DFT results

Within DFT-LDA, rutile-type TiO₂ with 2 substitutional Y on the Ti sublattice and 1 vacancy on the O sublattice per 8-formula-unit cell (lowest arrangement found, stress-free, space group Imm2, the ideal rutile cell's axes a ≤ b, single domain at 0 K and fixed strain) (remark: the same calculation in r2SCAN+rVV10 missed its lab check; undoped rutile TiO2 comes out much too soft) is found to have a permittivity between fields of ±1 MV/cm (along c) of 39.5, a polarization induced by 1 MV/cm (along c) of 3.41 μC/cm² and an energy density stored at 1 MV/cm (along c) of 1.70 J/cm³.
C2H6 adsorbed on amorphous Si3N4 with 4.3 NH2 and 4.3 NH per nm² (coverage 0.86 per nm², intact) was studied in ωB97M-V//r²SCAN+rVV10 (remark: not checked against measurements; one small patch, and a learned potential made the glass; the surface is metastable, as it has a lower form), where its adsorption energy (negative if bound) equals -0.34 eV.
Within rev-vdW-DF2, substitutional Mo at a site 4.2 Å below the Ru(0001) surface (remark: this method missed its lab check on pure metals) is found to have a substitution energy (Mo taken from solid Mo, Ru returned to solid Ru) of -0.23 eV.
Within r²SCAN+rVV10, the antipolar Pbca phase of ZrO₂ with 3.12% of the cations replaced by Gd, another 3.12% by Ga and 1.56% of the O atoms removed for charge compensation (stress-free, one quasi-random Zr30GdGaO63 cell) is found to have a mean Bader charge of Gd of 2.21 e, a mean Bader charge of Zr of 2.69 e, a mean Bader charge of Ga of 2.00 e and a mean Bader charge of O of -1.35 e.
An In atom (neighbours O at 2.07, 2.09, 2.12, 2.18 and 2.22 Å; nearest metal Zn at 3.30 Å; 2.28 Å from the defect) at an O vacancy (charge +2; the missing O was bonded to 3 In and 1 Zn; nearest metals Zn at 2.1 Å, In at 2.2 Å, In at 2.3 Å, In at 2.3 Å and Ga at 3.4 Å) in amorphous In-Ga-Zn-O (In:Ga:Zn = 10:1:1) was studied in r²SCAN ΔSCF (remark: not checked against measurements; a learned potential made the glass; without the cell's charged background, about 0.2 eV higher per unit of positive charge), where its core-level In 3d binding-energy shift (relative to its element's mean in the defect-free film) equals 0.25 eV.
The etch step (*Si)3SiH + HBr(g) → (*Si)3SiBr + H2(g) (HBr replacing H) on Si(111) with one H bonded to every outermost Si atom (1.15 nm² cell) was studied in transition-state theory on RPBE//r²SCAN+rVV10 (remark: r2SCAN+rVV10 missed its lab check on barriers), where its log10 of the rate of crossing the barrier in s⁻¹ (from the gas at 1 Torr, per free site, 25 °C) equals -22.0, its log10 of the rate of crossing the barrier in s⁻¹ (from the gas at 1 Torr, per free site, 250 °C) equals -11.2 and its log10 of the rate of crossing the barrier in s⁻¹ (from the gas at 1 Torr, per free site, 600 °C) equals -5.4.
Within HSE06 on r²SCAN geometries, an In atom (bonded to 5 O; to 4 O without the defect; 2.75 Å from the defect) at interstitial H (charge +1; as a hydroxyl; nearest metals In at 2.7 Å, In at 2.8 Å, In at 2.9 Å, In at 3.0 Å and In at 3.1 Å) in amorphous In-Ga-Zn-O (In:Ga:Zn = 4:1:1) (remark: such values missed their lab check, which had only other elements; a learned potential made the glass; includes a lasting rearrangement of the glass) is found to have a quadrupole coupling C_Q of ¹¹⁵In of 173 MHz.
An O atom (neighbours Ga at 1.86 Å (which has 3 O), Zn at 2.02 Å (4 O), Zn at 2.07 Å (4 O), Zn at 2.10 Å (4 O); 2.69 Å from the defect) at an O vacancy (charge +1; the missing O was bonded to 2 Ga and 1 Zn; nearest metals Ga at 1.8 Å, Ga at 2.0 Å, Zn at 2.6 Å, Zn at 3.0 Å and Zn at 3.4 Å) in amorphous Ga-Zn oxide (Ga:Zn = 1:5) was studied in HSE06 on r²SCAN geometries (remark: a learned potential made the glass; this form is never the stable one in HSE06), where its net s spin on the atom (in its PAW sphere) equals 0.004 electrons and its net p spin on the atom (in its PAW sphere) equals 0.045 electrons.
SiMe2(NMe2)2 adsorbed on a free monolayer of h-BN (coverage 0.74 per nm², intact) was studied in r²SCAN+rVV10 (remark: not checked against measurements), where its adsorption energy (negative if bound) equals -0.49 eV.
Within r²SCAN ΔSCF on r²SCAN+rVV10 geometries, an O atom (bonded to H and C, and to Mo of the surface) of intact adsorbed MeOH on bare Mo(110) (coverage 0.89 per nm²) (remark: not checked against measurements; at best metastable, as a reacted form is lower) is found to have a core-level O 1s binding-energy shift (relative to O bonded to H and C in gaseous MeOH, after adding the adsorbate-free surface's work function) of -0.96 eV, an initial-state part of the O 1s shift (relative to O bonded to H and C in gaseous MeOH, after adding the adsorbate-free surface's work function) of 2.58 eV and a final-state (screening) part of the O 1s shift (relative to O bonded to H and C in gaseous MeOH, after adding the adsorbate-free surface's work function) of -3.54 eV.
The reaction O-H* + RuO4 → O-RuO3(OH)* at a full inhibitor layer of butylphosphonic acid (bound by BuPO3H2 + OH* → PC4H10O3* + H2O; 3.4 per nm²) on a-SiO₂ with a surface OH coverage of 4.1 per nm² (1.45 nm² cell) was studied in r²SCAN+rVV10 (remark: one patch of a glass that a learned potential made; the slab has a lower form), where its reacting H-O distance at the transition state (shorter of two) equals 1.01 Å, its reacting H-O distance at the transition state (longer of two) equals 1.60 Å and its reacting Ru-O distance at the transition state equals 2.40 Å.
An O atom (bonded to 2 In and 2 Zn; 3.37 Å from the defect) at an O vacancy holding two H (charge +2; as one H on metal and a hydroxyl; the missing O was bonded to 2 In and 2 Zn; nearest metals Zn at 2.0 Å, In at 2.1 Å, In at 2.6 Å, Zn at 3.0 Å and Zn at 3.0 Å) in amorphous In-Zn oxide (In:Zn = 1:2) was studied in r²SCAN (remark: not checked against measurements; a learned potential made the glass; without the cell's charged background, about 0.2 eV higher per unit of positive charge; with the core hole its sign may differ), where its initial-state O 1s binding-energy shift (relative to its element's mean in the defect-free film) equals 0.72 eV and its initial-state O 1s binding-energy shift (relative to the same atom without the defect) equals 0.29 eV.
C_O-C_O in m-HfO₂ (charge -1, spin 1/2, on the O site with 4 Hf at a mean 2.20 Å and the O site with 3 Hf at a mean 2.08 Å, about C1 symmetry, nucleus: Hf with 5 O at 2.03 to 2.21 Å and 2 C at 2.14 to 2.17 Å, 2.14 Å from the atom with the most spin) was studied in HSE (remark: hardly checked against measurements for such a metal; the orbital term is left out, and may be large; the isotropic part lacks core polarization), where its principal ¹⁷⁷Hf hyperfine value (smallest in size) equals -5.02 MHz, its principal ¹⁷⁷Hf hyperfine value (middle in size) equals -8.11 MHz and its principal ¹⁷⁷Hf hyperfine value (largest in size) equals -9.46 MHz.
lanthanum substituting for aluminum at the 180-degree domain wall on (11-20) in wurtzite AlN (the armchair inversion boundary, charge 0, one defect per 107 Å² of wall) was studied in HSE06 on r²SCAN+rVV10 geometries (remark: not checked against measurements), where its size of its energy difference between the two domains equals 0.000 eV.
The initial uptake of SiH2I2 after the inhibitor aniline (100 Pa; a full layer wherever it stays) on bare Cu(111) against SiOCH (modelled by methylated amorphous SiO₂ with 2.8 Si-CH₃ and 1.4 OH per nm²) (precursor at 10 Pa) was studied in transition-state theory on r²SCAN+rVV10 (no better than guessing on published processes) (remark: this method missed its lab check on sticking probabilities; first steps on ideal surfaces, not a film's selectivity; one patch of a glass that a learned potential made; the slab may have a lower form; this approach missed its lab check on selectivity; uptake on SiOCH is rough), where its log10 of the uptake rate on Cu(111) over that on SiOCH (250 °C) equals -23.9, its log10 of the uptake rate on Cu(111) over that on SiOCH (400 °C) equals 8.5 and its log10 of the uptake rate on Cu(111) over that on SiOCH (550 °C) equals 8.0.
Within r²SCAN, the point defect Au_Al in alpha-Al₂O₃ [R-3c, No. 167] (in its lowest form at each charge) (remark: not checked against measurements) is found to have a lowest principal value of the elastic dipole (positive if it expands the crystal) (charge -2, Fermi level at the valence band top) of 10.6 eV, a middle principal value of the elastic dipole (positive if it expands the crystal) (charge -2, Fermi level at the valence band top) of 35.4 eV and a highest principal value of the elastic dipole (positive if it expands the crystal) (charge -2, Fermi level at the valence band top) of 35.4 eV.
A Cl atom (bonded to 3 W of the surface; one of 4 alike) of the adsorbed product of the step MoCl3* → MoCl2* + Cl* (earlier: MoCl5 dissociates at its bond to Cl, then the fragment gives Cl to the face) on clean W(110) (coverage 0.88 per nm²) was studied in r²SCAN+rVV10 (remark: one Cl had left the Mo atom beforehand, which the equation doesn't show; the product may have lower forms), where its shortest bond length Cl-W (to the surface) equals 2.52 Å, its longest bond length Cl-W (to the surface) equals 2.60 Å and its height above the adsorbate-free surface's top heavy atom equals 2.0 Å.
Within r²SCAN, Al on Cu's site at the top of the slip by 1/6[11-2] on (111) in Cu [Fm-3m] (remark: not checked against measurements) is found to have a segregation energy (on the site nearest the fault plane, negative if bound) of -0.034 eV and a change in the fault energy per 1% of sites (estimated for a dilute random solution) of -2.0 mJ/m².
Within CCSD(T)//ωB97X-D3(BJ), the gas-phase ion-pair formation e⁻ + ClO2F → ClO2⁺ + F⁻ + e⁻ (remark: not checked against measurements) is found to have a thermochemical threshold energy at 0 K of 9.10 eV.
Within r²SCAN+rVV10, H solute at the Cu(111)∥BLG coincidence-lattice interface (one solute atom per 0.66 nm², matched at 12:13 surface cells, rotated by 16.1°, graphene strained by -1.5% and -1.5%) (remark: not checked against measurements; an idealized interface, with no sites tried inside the graphene) is found to have a free-surface segregation energy from an interstitial site in bulk Cu (negative if bound) (solute on the Cu fracture surface) of -0.77 eV.
Within r²SCAN-D4/SMD//B3LYP-D4, aqueous-phase Si–O bond scission in the SiO₂ cluster model Si(OSiH₃)₂(OH)-OSiH₃ by CH3COOH (3 further explicit waters, etchant at 1 mol/L, associative path) (remark: this method missed its lab check; in ωB97M-V/SMD it lies below a neighboring minimum, so is no barrier from that side) is found to have a Gibbs energy of the first transition state relative to the separated reactants (Si-O forms and 2 H transfers, 25 °C) of 61.9 kJ/mol and a Gibbs energy of the second transition state relative to the separated reactants (H transfer, 25 °C) of 62.7 kJ/mol.
Within HISS + transition-state theory with r²SCAN prefactors, interstitial H in amorphous In-Ga-Zn-O with an In:Ga:Zn atomic ratio of 5:1:3 (168-atom sample no. 6) (remark: a learned potential made the glass; the activation energy is too high, to judge by measurements) is found to have an activation energy of the defect's diffusivity (charge +1, 100 to 400 °C) of 1.59 eV and a log10 of the diffusivity's Arrhenius prefactor in cm²/s (charge +1, 100 to 400 °C) of 0.4.
Within HSE, the polar Pca2₁ phase of HfO₂ with 3.12 cat.% Lu and 3.12 cat.% Nb (stress-free, one quasi-random Hf30LuNbO64 cell) (remark: not checked against measurements) is found to have a lattice constant a of 5.249 Å, a lattice constant b of 5.036 Å and a lattice constant c of 5.065 Å.
Within HSE, interstitial P in zinc-blende InP [F-43m] (charge 0, spin 1/2, about Cs symmetry, nucleus: P with 4 In at 2.52 to 2.56 Å, 4.16 Å from the atom with the most spin, mean of 2 alike) (remark: the isotropic part lacks core polarization) is found to have a principal ³¹P hyperfine value (smallest in size) of 22.9 MHz, a principal ³¹P hyperfine value (middle in size) of 23.0 MHz and a principal ³¹P hyperfine value (largest in size) of 34.2 MHz.